| formula | symmetry | functional | calculated smallest valence-to-conduction band gap at the same k-point [eV] |
|---|---|---|---|
| lead(II) titanate | R3m, No. 160 | GW (G₀W₀@PBE) | 4.190 |
| As4S4TeSe | Imm2, No. 44 | HSE06@PBE | 2.249 |